| Crystal | Theory | Remark | Distance to the nearest Hf atom (at the step's foot) [Å] | Magnitude of its Hirshfeld spin moment (at the step's foot) [μB] |
|---|---|---|---|---|
| a single Fe adatom at a B step (with a triangular microfacet) of Hf(0001) | DFT-PBEsol | the adatom is metastable, as it's lower once it enters or rearranges the surface; functionals disagree on its spin | 2.32 | 0.00 |